Simulation summary

Task: estimate the HSE result for the O_i–Pt_Si complex in Si (charge +1, spin 1/2, about Cs symmetry, nucleus: Si with 4 Si at 2.35 to 2.36 Å, 5.84 Å from the atom with the most spin, mean of 2 alike) (remark: probably depends on the cell's size; the isotropic part lacks core polarization).
Answer: smallest-magnitude principal value of the ²⁹Si hyperfine tensor -5.65 MHz, ²⁹Si hyperfine parameter A2 (principal values ordered by magnitude) -6.03 MHz and largest-magnitude principal component of A(²⁹Si) -15.9 MHz

Task: estimate the HSE result for the H_i–Mg_Si complex in 4H-SiC (4H polytype, charge +1, spin 1, on the quasi-cubic site of Si, about Cs symmetry, nucleus: Si with 4 C at 1.85 to 1.90 Å, 3.74 Å from the atom with the most spin) (remark: the isotropic part lacks core polarization).
Answer: smallest-magnitude principal value of the ²⁹Si hyperfine tensor 10.4 MHz, ²⁹Si hyperfine parameter A2 (principal values ordered by magnitude) 10.4 MHz and largest-magnitude principal component of A(²⁹Si) 10.9 MHz